Calculated properties

Task: estimate the r2SCAN result for F at the Cu(111)/TiN(111) coincidence interface with N-terminated TiN (area per solute 0.66 nm², supercell with 4:3 surface cells, rotation angle 30°, in-plane strains in TiN of -2.4% and -2.4%) (remark: not checked against measurements; an idealized interface, with no sites tried inside the TiN).
Answer: surface segregation energy, substitutional solute in bulk Cu to the TiN fracture surface, negative if bound -3.52 eV

Q: What does r2SCAN give for Sc solute at the Σ3 (111)[1$\bar{1}$0] STGB in fcc Cu (one segregated atom for every 0.66 nm² of boundary) (remark: not checked against measurements)?
A: The solute energy at the most stable free-surface site on either side of the fracture, relative to substitutional solution in bulk Cu (negative = segregates) is -0.55 eV.

Q: What does r2SCAN give for Zr impurity at the coincidence interface of (111)-oriented Cu and (0001)-oriented Ru (areal solute density 1/0.72 nm⁻², commensurate 13:12 surface cells, θ = 16.1°, ε(Ru) = -2.7%, -2.7%) (remark: not checked against measurements; an idealized interface, with no sites tried inside the Ru; the conductor would break within itself first)?
A: The surface segregation energy E$_{seg}$^surf relative to substitution in bulk Cu, solute on the Cu fracture surface (negative if bound) is -0.37 eV.

Q: What does r2SCAN give for Ni at the coincidence interface of Cu(111) with β-Si3N4(0001) (one solute atom per 0.50 nm², matched at 9:1 surface cells, rotated by 0°, Si3N4 strained by -0.3% and -0.3%) (remark: not checked against measurements; an idealized interface, with no sites tried inside the Si3N4; the conductor would break within itself first; the fracture surfaces are metastable; includes a transfer of charge that parted faces wouldn't have)?
A: The surface segregation energy, substitutional solute in bulk Cu to the Si$_3$N$_4$ fracture surface, negative if bound is 0.22 eV.

Task: estimate the r2SCAN result for Al at the coincidence interface of Cu(111) with Mo(110) (one solute atom per 1.11 nm², matched at 10:8 surface cells, rotated by 5.3°, Mo strained by 0.3% and -1.7%) (remark: not checked against measurements; an idealized interface, with no sites tried inside the Mo; the conductor would break within itself first).
Answer: surface segregation energy E$_{seg}$^surf relative to substitution in bulk Cu, solute on the Cu fracture surface (negative if bound) -0.18 eV

Q: What does r2SCAN give for Mg at the Cu/TaN coincidence phase boundary, (111) plane of Cu against the Ta-terminated (0001) plane of WC-type TaN (area per solute 0.66 nm², supercell with 4:3 surface cells, rotation angle 30°, in-plane strains in TaN of -0.6% and -0.6%) (remark: not checked against measurements; an idealized interface, with no sites tried inside the TaN; the host has moments that may be an artifact; the conductor would break within itself first)?
A: The surface segregation energy E$_{seg}$^surf relative to substitution in bulk Cu, solute on the Cu fracture surface (negative if bound) is -0.59 eV.

Q: What does r2SCAN+rVV10 give for tin at the coherent interface between copper (111) and bilayer hexagonal BN (area per solute 0.66 nm², supercell with 1:1 surface cells, rotation angle 0°, in-plane strains in BN of 0.7% and 0.7%) (remark: not checked against measurements; an idealized interface, with no sites tried inside the BN)?
A: The surface segregation energy E$_{seg}$^surf relative to substitution in bulk Cu, solute on the Cu fracture surface (negative if bound) is -1.53 eV.

Task: estimate the r2SCAN result for Ni-doped Cu(111)/bcc Ta(110) coincidence interface (areal solute density 1/0.78 nm⁻², commensurate 14:10 surface cells, θ = 10.2°, ε(Ta) = 3.1%, -2.7%) (remark: not checked against measurements; an idealized interface, with no sites tried inside the Ta; the conductor would break within itself first).
Answer: surface segregation energy E$_{seg}$^surf relative to substitution in bulk Cu, solute on the Cu fracture surface (negative if bound) 0.03 eV